r²SCAN gives Pd segregant at the Σ11 (113)[1-10] STGB in fcc Ir (substitutional at the most open Ir site, one solute per 0.86 nm²) (remark: this method missed its lab check) an impurity segregation energy with respect to the substitutional position in bulk Ir (negative = attractive) of -0.23 eV.